At the r²SCAN level, MgZrPd2Ag2In2 in P-4m2, #115 shows a main component Vzz of the EFG tensor at Ag of 3.40 ×10²¹ V/m² and an EFG asymmetry parameter η at the Ag site of 0.79.